First-principles data

ordered Ge₀.₅Si₀.₅O₂ (I4₁md) by DFT-r2SCAN -> formation energy per atom -2.3 eV per atom
Tl2ZnO2Cl4 (C2/m) by r2SCAN+rVV10 -> formation energy per atom -1.1 eV per atom
IrCu8 (P-31m) by DFT-r2SCAN -> formation energy per atom 0.0 eV per atom
BaMg₂Pt (Cmcm) by r2SCAN+rVV10 -> formation energy per atom -0.6 eV per atom
Li₂Ce₄N₄Se₃ (R3m) by r2SCAN+rVV10 -> formation energy per atom -1.8 eV per atom
Ti₃N₄ (C2/c) by DFT-r2SCAN -> formation energy per atom -1.6 eV per atom
IrGa₂ (Fm3̄m) by DFT-r2SCAN -> formation energy per atom -0.4 eV per atom
SbO(PO₄) (C2/c) by r2SCAN+rVV10 -> formation energy per atom -2.0 eV per atom
CsZnP (P63/mmc) by r2SCAN+rVV10 -> formation energy per atom -0.5 eV per atom
NpNiBN (P4/nmm) by DFT-r2SCAN -> formation energy per atom -1.0 eV per atom
Lu₂Cu₂In (P4/mbm) by DFT-r2SCAN -> formation energy per atom -0.4 eV per atom
Ca₂TeCl₂ (P3̄m1) by r2SCAN+rVV10 -> formation energy per atom -2.4 eV per atom
CdP₂H₆I₂ (P2₁/c) by r2SCAN+rVV10 -> formation energy per atom -0.2 eV per atom
Ti₂B₂C (R3̄m) by DFT-PBEsol -> formation energy per atom -1.0 eV per atom
MgPt₂ (Pnma) by DFT-r2SCAN -> formation energy per atom -0.7 eV per atom
GdSeBr (Pmmn) by r2SCAN+rVV10 -> formation energy per atom -2.1 eV per atom
Li₂GeS₃ (Cmc2₁) by r2SCAN+rVV10 -> formation energy per atom -1.0 eV per atom
CoNiGa₂ (Fm3̄m) by DFT-r2SCAN -> formation energy per atom -0.3 eV per atom
SrAuSb (P63/mmc) by r2SCAN+rVV10 -> formation energy per atom -1.0 eV per atom
BaLa₂Au₃Si₃ (P6̄m2) by DFT-PBE -> formation energy per atom -0.8 eV per atom
Cs6S11 (Cm) by r2SCAN+rVV10 -> formation energy per atom -0.9 eV per atom
Ca₅Bi₃ (P6₃/mcm) by DFT-r2SCAN -> formation energy per atom -1.0 eV per atom
La₂Be₂GeO₇ (P4̄2₁m) by DFT-r2SCAN -> formation energy per atom -3.1 eV per atom
CaY₂SnC (P4/mmm) by DFT-r2SCAN -> formation energy per atom -0.7 eV per atom